compound & space group & case & method & result \\
\hline
Zn8Te7S & No. 216 & wavelength: 589 & HSE06 with independent particles & electronic permittivity by independent particles on HSE06's bands 6.81 \\
Tl2CoF5 (thallium cobalt fluoride) & No. 123 & - & HSE06 with independent particles & electronic permittivity by independent particles on HSE06's bands 3.00; absorption coefficient at 193 nm on HSE06's bands 37.45 per μm \\
RaMnPF & P4/nmm & - & HSE06 with independent particles & electronic permittivity by independent particles on HSE06's bands 5.93; absorption coefficient at 248 nm on HSE06's bands 74.44 per μm \\
MnCrO4 (manganese chromium oxide) & No. 63 & - & HSE06 with independent particles & electronic permittivity by independent particles on HSE06's bands 5.52; absorption coefficient at 193 nm on HSE06's bands 63.18 per μm \\